Calculated properties

compound	space group	system	method	remark	result
tetragonal tungsten chromium oxide W$_3$CrO$_{12}$	P4	using the W$_3$MoO$_{12}$ cell parameters	GGA-PBEsol	doubtful	⟨d$_{NN}$⟩ 1.791 Å; mean Cr-site bond distance (CN = 5) 1.777 Å
HfTiSe$_3$Te	-	atomically thin sheet	GGA-PBEsol	-	⟨d$_{NN}$⟩ 2.601 Å; z$_{max}$ − z$_{min}$ of the atomic positions 3.365 Å; a 3.618 Å; cell length b 6.331 Å; mean Ti-site bond distance (CN = 6) 2.630 Å
tungsten rhenium oxide WReO$_6$	-	atomically thin sheet, under an in-plane biaxial strain of +0.5%	GGA-PBEsol	doubtful	⟨d$_{NN}$⟩ 1.800 Å; min. O–1NN distance 1.678 Å
trigonal indium gallium aluminum phosphide InGaAlP$_3$	P3m1	using the InGaAlAs$_3$ cell parameters	GGA-PBEsol	-	⟨d$_{NN}$⟩ 2.471 Å; mean P-site bond distance (CN = 4) 2.518 Å